Simulation summary

learned potential, on a structure that it relaxed and DFT didn't predicts that the (011) face of MoVAs2 (Pmc2_1, orthorhombic) (slab: large) has an E_ads of H2O (MLIP energy and geometry, no DFT relaxation) of -0.92 eV, an E_ads of NH3 (MLIP energy and geometry, no DFT relaxation) of -1.28 eV and a ΔE_ads(H2O) − ΔE_ads(NH3) predicted by a machine-learning force field (MLFF) on a structure relaxed by the MLFF rather than DFT of 0.361 eV.